Calculations on an In atom (bonded to 5 O; to 6 O without the defect; 3.78 Å from the defect) at an O vacancy holding one H (charge +1; as H on metal; the missing O was bonded to 1 In and 2 Zn; nearest metals Zn at 1.8 Å, Zn at 1.9 Å, In at 2.4 Å, In at 3.4 Å and Zn at 3.5 Å) in a-InZnO (In:Zn = 1:1) with r²SCAN (remark: not checked against measurements; a learned potential made the glass; without the cell's charged background, about 0.2 eV higher per unit of positive charge; with the core hole its sign may differ) yield an initial-state In 1s binding-energy shift (relative to its element's mean in the defect-free film) of 0.05 eV and an initial-state In 1s binding-energy shift (relative to the same atom without the defect) of -0.15 eV. With r²SCAN, we obtain for an In atom (bonded to 4 O and 1 H; to 5 O without the defect; 2.17 Å from the defect) at interstitial H (charge -1; as H on metal; nearest metals Zn at 1.7 Å, In at 2.2 Å, In at 2.4 Å, Zn at 3.1 Å and In at 3.1 Å) in a-InZnO (In:Zn = 5:1) (remark: not checked against measurements; a learned potential made the glass; usually not the lowest form at this charge; includes a lasting rearrangement of the glass; without the cell's charged background, about 0.2 eV higher per unit of positive charge; with the core hole its sign may differ) an initial-state In 1s binding-energy shift (relative to its element's mean in the defect-free film) of -0.38 eV and an initial-state In 1s binding-energy shift (relative to the same atom without the defect) of 0.14 eV. With r²SCAN, we obtain for an In atom (bonded to 5 O; to 6 O without the defect; 2.77 Å from the defect) at an O vacancy holding two H (charge 0; as two H on metals; the missing O was bonded to 2 In, 1 Ga and 1 Zn; nearest metals Zn at 1.7 Å, Ga at 2.0 Å, In at 2.8 Å, In at 2.8 Å and In at 3.2 Å) in amorphous In-Ga-Zn oxide (In:Ga:Zn = 3:2:1) (remark: not checked against measurements; a learned potential made the glass; includes a lasting rearrangement of the glass; with the core hole its sign may differ) an initial-state In 1s binding-energy shift (relative to its element's mean in the defect-free film) of 0.93 eV and an initial-state In 1s binding-energy shift (relative to the same atom without the defect) of 0.62 eV. Calculations on an In atom (bonded to 6 O; to 5 O without the defect; 3.92 Å from the defect) at an O vacancy holding one H (charge -1; as H on metal; the missing O was bonded to 1 In, 2 Ga and 1 Zn; nearest metals Ga at 1.6 Å, Ga at 1.8 Å, Zn at 2.5 Å, In at 2.8 Å and Ga at 3.3 Å) in a-In–Ga–Zn–O with cation ratio In:Ga:Zn = 2:3:1 with r²SCAN (remark: not checked against measurements; a learned potential made the glass; metals trap two of the electrons, and in HSE06 such forms are almost never as stable as charge +1; without the cell's charged background, about 0.2 eV higher per unit of positive charge; with the core hole its sign may differ) yield an initial-state In 1s binding-energy shift (relative to its element's mean in the defect-free film) of -0.04 eV and an initial-state In 1s binding-energy shift (relative to the same atom without the defect) of -0.21 eV. With r²SCAN, we obtain for an In atom (bonded to 5 O; 3.98 Å from the defect) at interstitial H (charge +1; as a hydroxyl; nearest metals In at 2.6 Å, In at 2.6 Å, In at 2.7 Å, Zn at 2.8 Å and Zn at 2.9 Å) in amorphous In-Zn oxide (In:Zn = 2:1) (remark: not checked against measurements; a learned potential made the glass; without the cell's charged background, about 0.2 eV higher per unit of positive charge; with the core hole its sign may differ) an initial-state In 1s binding-energy shift (relative to its element's mean in the defect-free film) of 0.08 eV and an initial-state In 1s binding-energy shift (relative to the same atom without the defect) of 0.12 eV. With r²SCAN, we obtain for an In atom (bonded to 5 O and 1 H; to 5 O without the defect; 1.80 Å from the defect) at interstitial H (charge -1; as H on metal; nearest metals In at 1.8 Å, In at 1.8 Å, Ga at 3.0 Å, Ga at 3.1 Å and In at 3.3 Å) in a-InGaO (In:Ga = 2:1) (remark: not checked against measurements; a learned potential made the glass; usually not the lowest form at this charge; without the cell's charged background, about 0.2 eV higher per unit of positive charge; with the core hole its sign may differ) an initial-state In 1s binding-energy shift (relative to its element's mean in the defect-free film) of -0.24 eV and an initial-state In 1s binding-energy shift (relative to the same atom without the defect) of -0.08 eV. Calculations on an In atom (bonded to 5 O; to 6 O without the defect; 2.12 Å from the defect) at an O vacancy (charge 0; the missing O was bonded to 4 In; nearest metals In at 1.4 Å, In at 2.1 Å, In at 2.2 Å, In at 2.5 Å and In at 3.8 Å) in a-In–Ga–Zn–O with cation ratio In:Ga:Zn = 10:1:1 with r²SCAN (remark: not checked against measurements; a learned potential made the glass; it may ionize in a larger cell; with the core hole its sign may differ) yield an initial-state In 1s binding-energy shift (relative to its element's mean in the defect-free film) of 0.42 eV and an initial-state In 1s binding-energy shift (relative to the same atom without the defect) of 0.23 eV. Calculations on an In atom (bonded to 5 O; 2.74 Å from the defect) at an O vacancy holding two H (charge 0; as two H on metals; the missing O was bonded to 3 In; nearest metals In at 1.9 Å, In at 2.1 Å, In at 2.3 Å, In at 3.1 Å and Ga at 3.4 Å) in a-In–Ga–Zn–O with cation ratio In:Ga:Zn = 2:1:1 with r²SCAN (remark: not checked against measurements; a learned potential made the glass; with the core hole its sign may differ) yield an initial-state In 1s binding-energy shift (relative to its element's mean in the defect-free film) of 0.49 eV and an initial-state In 1s binding-energy shift (relative to the same atom without the defect) of 0.05 eV. With r²SCAN, we obtain for an In atom (bonded to 5 O; 3.28 Å from the defect) at interstitial H (charge -1; as H on metal; nearest metals Zn at 1.6 Å, In at 2.0 Å, In at 3.3 Å, In at 3.3 Å and Zn at 3.4 Å) in a-In–Ga–Zn–O with cation ratio In:Ga:Zn = 5:1:6 (remark: not checked against measurements; a learned potential made the glass; usually not the lowest form at this charge; without the cell's charged background, about 0.2 eV higher per unit of positive charge; with the core hole its sign may differ) an initial-state In 1s binding-energy shift (relative to its element's mean in the defect-free film) of -0.24 eV and an initial-state In 1s binding-energy shift (relative to the same atom without the defect) of 0.27 eV. Calculations on an In atom (neighbours O at 2.08, 2.16, 2.21, 2.25 and 2.33 Å; nearest metal Zn at 2.99 Å; 2.83 Å from the defect) at interstitial H (charge +1; as a hydroxyl; nearest metals Ga at 2.5 Å, Zn at 2.5 Å, Zn at 2.6 Å, In at 2.8 Å and Ga at 3.0 Å) in amorphous In-Ga-Zn oxide (In:Ga:Zn = 1:2:1) with r²SCAN (remark: not checked against measurements; a learned potential made the glass; without the cell's charged background, about 0.2 eV higher per unit of positive charge; with the core hole its sign may differ) yield an initial-state In 1s binding-energy shift (relative to its element's mean in the defect-free film) of 1.11 eV and an initial-state In 1s binding-energy shift (relative to the same atom without the defect) of 0.53 eV. Calculations on an In atom (bonded to 5 O; to 6 O without the defect; 2.30 Å from the defect) at an O vacancy (charge +2; the missing O was bonded to 2 In and 1 Zn; nearest metals In at 2.3 Å, Zn at 2.4 Å, In at 2.6 Å, Zn at 2.9 Å and In at 3.1 Å) in a-In–Ga–Zn–O with cation ratio In:Ga:Zn = 4:1:1 with r²SCAN (remark: not checked against measurements; a learned potential made the glass; without the cell's charged background, about 0.2 eV higher per unit of positive charge; with the core hole its sign may differ) yield an initial-state In 1s binding-energy shift (relative to its element's mean in the defect-free film) of 0.26 eV and an initial-state In 1s binding-energy shift (relative to the same atom without the defect) of 0.77 eV. Calculations on an In atom (with a share of the trapped electrons; neighbours O at 2.11, 2.12, 2.25 and 2.26 Å; nearest metal Ga at 2.67 Å; 3.15 Å from the defect) at interstitial H (charge -1; as a hydroxyl; nearest metals Ga at 2.3 Å, Ga at 2.5 Å, In at 2.5 Å, In at 3.2 Å and In at 3.2 Å) in amorphous In-Ga oxide (In:Ga = 1:1) with r²SCAN (remark: not checked against measurements; a learned potential made the glass; metals trap two of the electrons, and in HSE06 such forms are almost never as stable as charge +1; includes a lasting rearrangement of the glass; without the cell's charged background, about 0.2 eV higher per unit of positive charge; with the core hole its sign may differ) yield an initial-state In 1s binding-energy shift (relative to its element's mean in the defect-free film) of -0.03 eV and an initial-state In 1s binding-energy shift (relative to the same atom without the defect) of 0.06 eV. Calculations on an In atom (bonded to 5 O; 3.35 Å from the defect) at an O vacancy (charge 0; the missing O was bonded to 2 Ga and 1 Zn; nearest metals Ga at 1.6 Å, Zn at 1.7 Å, Ga at 2.2 Å, Ga at 2.6 Å and In at 3.3 Å) in a-In–Ga–Zn–O with cation ratio In:Ga:Zn = 1:4:1 with r²SCAN (remark: not checked against measurements; a learned potential made the glass; with the core hole its sign may differ) yield an initial-state In 1s binding-energy shift (relative to its element's mean in the defect-free film) of 0.27 eV and an initial-state In 1s binding-energy shift (relative to the same atom without the defect) of 0.09 eV. Calculations on an In atom (bonded to 6 O; 3.34 Å from the defect) at an O vacancy with two H 4.1 and 4.2 Å away (charge 0; as two H on metals; the missing O was bonded to 4 In; the metals nearest to the vacant site are In at 2.3 Å, In at 2.6 Å, In at 2.6 Å, In at 2.8 Å and Zn at 3.0 Å) in a-InZnO (In:Zn = 1:2) with r²SCAN (remark: not checked against measurements; a learned potential made the glass; with the core hole its sign may differ) yield an initial-state In 1s binding-energy shift (relative to its element's mean in the defect-free film) of -0.01 eV and an initial-state In 1s binding-energy shift (relative to the same atom without the defect) of -0.04 eV. With r²SCAN, we obtain for an In atom (bonded to 5 O; 2.83 Å from the defect) at interstitial H (charge +1; as a hydroxyl; nearest metals Ga at 2.5 Å, Zn at 2.6 Å, Ga at 2.7 Å, In at 2.7 Å and In at 2.8 Å) in amorphous In-Ga-Zn oxide (In:Ga:Zn = 1:1:2) (remark: not checked against measurements; a learned potential made the glass; includes a lasting rearrangement of the glass; without the cell's charged background, about 0.2 eV higher per unit of positive charge; with the core hole its sign may differ) an initial-state In 1s binding-energy shift (relative to its element's mean in the defect-free film) of 0.02 eV and an initial-state In 1s binding-energy shift (relative to the same atom without the defect) of 0.07 eV. With r²SCAN, we obtain for an In atom (neighbours O at 2.19, 2.21, 2.21, 2.22 and 2.23 Å; H at 1.78 Å; nearest metal In at 3.11 Å; 1.78 Å from the defect) at an O vacancy with one H 3.6 Å away (charge -1; as H on metal; the missing O was bonded to 3 In and 1 Ga; the metals nearest to the vacant site are Ga at 1.3 Å, In at 1.7 Å, In at 2.6 Å, In at 2.6 Å and In at 3.7 Å) in amorphous In-Ga oxide (In:Ga = 3:1) (remark: not checked against measurements; a learned potential made the glass; metals trap two of the electrons, and in HSE06 such forms are almost never as stable as charge +1; without the cell's charged background, about 0.2 eV higher per unit of positive charge; with the core hole its sign may differ) an initial-state In 1s binding-energy shift (relative to its element's mean in the defect-free film) of 0.13 eV and an initial-state In 1s binding-energy shift (relative to the same atom without the defect) of 0.05 eV. Calculations on an In atom (with a share of the trapped electrons; neighbours O at 2.15, 2.16, 2.35 and 2.35 Å; nearest metal Zn at 2.96 Å; 1.63 Å from the defect) at an O vacancy with one H 3.8 Å away (charge -1; as H on metal; the missing O was bonded to 1 Ga and 2 Zn; the metals nearest to the vacant site are In at 1.6 Å, In at 1.8 Å, Zn at 1.9 Å, Zn at 3.5 Å and In at 3.6 Å) in a-In–Ga–Zn–O with cation ratio In:Ga:Zn = 5:1:3 with r²SCAN (remark: not checked against measurements; a learned potential made the glass; it may ionize in a larger cell; metals trap two of the electrons, and in HSE06 such forms are almost never as stable as charge +1; without the cell's charged background, about 0.2 eV higher per unit of positive charge; with the core hole its sign may differ) yield an initial-state In 1s binding-energy shift (relative to its element's mean in the defect-free film) of 0.28 eV and an initial-state In 1s binding-energy shift (relative to the same atom without the defect) of 0.35 eV. With r²SCAN, we obtain for an In atom (bonded to 6 O; 3.89 Å from the defect) at an O vacancy with one H 2.2 Å away (charge -1; as H on metal; the missing O was bonded to 2 Ga and 1 Zn; the metals nearest to the vacant site are Ga at 1.6 Å, Ga at 1.6 Å, Zn at 2.1 Å, Ga at 3.2 Å and Zn at 3.4 Å) in a-InGaZnO4 obtained at a quenching rate of 3 K ps⁻¹ (remark: not checked against measurements; a learned potential made the glass; metals trap two of the electrons, and in HSE06 such forms are almost never as stable as charge +1; without the cell's charged background, about 0.2 eV higher per unit of positive charge; with the core hole its sign may differ) an initial-state In 1s binding-energy shift (relative to its element's mean in the defect-free film) of -0.15 eV and an initial-state In 1s binding-energy shift (relative to the same atom without the defect) of -0.29 eV. With r²SCAN, we obtain for an In atom (with a share of the trapped electrons; neighbours O at 2.16, 2.17 and 2.19 Å; nearest metal Zn at 2.62 Å; 4.66 Å from the defect) at interstitial H (charge -1; as a hydroxyl; nearest metals Zn at 2.1 Å, Zn at 2.3 Å, Zn at 2.4 Å, In at 2.5 Å and In at 2.7 Å) in a-In–Ga–Zn–O with cation ratio In:Ga:Zn = 2:1:3 (remark: not checked against measurements; a learned potential made the glass; the structure isn't a minimum in HSE06; metals trap two of the electrons, and in HSE06 such forms are almost never as stable as charge +1; includes a lasting rearrangement of the glass; without the cell's charged background, about 0.2 eV higher per unit of positive charge; with the core hole its sign may differ) an initial-state In 1s binding-energy shift (relative to its element's mean in the defect-free film) of 0.42 eV and an initial-state In 1s binding-energy shift (relative to the same atom without the defect) of 0.43 eV. With r²SCAN, we obtain for an In atom (bonded to 4 O and 1 H; to 5 O without the defect; 2.02 Å from the defect) at an O vacancy holding two H (charge +2; as one H on metal and a hydroxyl; the missing O was bonded to 2 In and 1 Ga; nearest metals Ga at 1.7 Å, In at 2.3 Å, In at 2.9 Å, In at 3.3 Å and Zn at 3.4 Å) in a-In–Ga–Zn–O with cation ratio In:Ga:Zn = 3:1:1 (remark: not checked against measurements; a learned potential made the glass; includes a lasting rearrangement of the glass; without the cell's charged background, about 0.2 eV higher per unit of positive charge; with the core hole its sign may differ) an initial-state In 1s binding-energy shift (relative to its element's mean in the defect-free film) of 0.83 eV and an initial-state In 1s binding-energy shift (relative to the same atom without the defect) of 0.52 eV. With r²SCAN, we obtain for an In atom (bonded to 5 O; to 6 O without the defect; 2.54 Å from the defect) at an O vacancy (charge 0; the missing O was bonded to 4 In; nearest metals In at 2.0 Å, In at 2.2 Å, In at 2.5 Å, In at 2.5 Å and In at 3.4 Å) in In2O3 in the amorphous phase (remark: not checked against measurements; a learned potential made the glass; it may ionize in a larger cell; with the core hole its sign may differ) an initial-state In 1s binding-energy shift (relative to its element's mean in the defect-free film) of 0.18 eV and an initial-state In 1s binding-energy shift (relative to the same atom without the defect) of 0.42 eV. Calculations on an In atom (bonded to 5 O; 2.68 Å from the defect) at interstitial H (charge +1; as a hydroxyl; nearest metals Zn at 2.3 Å, Ga at 2.5 Å, Zn at 2.5 Å, In at 2.7 Å and Ga at 2.9 Å) in amorphous In-Ga-Zn oxide (In:Ga:Zn = 2:1:2) with r²SCAN (remark: not checked against measurements; a learned potential made the glass; without the cell's charged background, about 0.2 eV higher per unit of positive charge; with the core hole its sign may differ) yield an initial-state In 1s binding-energy shift (relative to its element's mean in the defect-free film) of 0.00 eV and an initial-state In 1s binding-energy shift (relative to the same atom without the defect) of 0.03 eV.